| crystal | functional | result |
|---|---|---|
| TiRe (B<sub>2</sub>) structure at a richness in rhenium of 0.26 | VASP (PBEsol) | mean surface energy ⟨γ⟩ 1.91 J/m2; fraction of the surface made up of the dominant crystal faces 89.0 %; avg. surface stress 0.574 N/m |
| AgMg (B<sub>2</sub>) structure at a richness in magnesium of 0.5 | PBE | mean surface energy ⟨γ⟩ 0.845 J/m2 |
| L1_2-type compound Ir<sub>3</sub>V at a richness in vanadium of 0 | VASP (PBEsol) | mean surface energy ⟨γ⟩ 2.50 J/m2; workfunction spread 110 meV; avg. surface stress 2.32 N/m |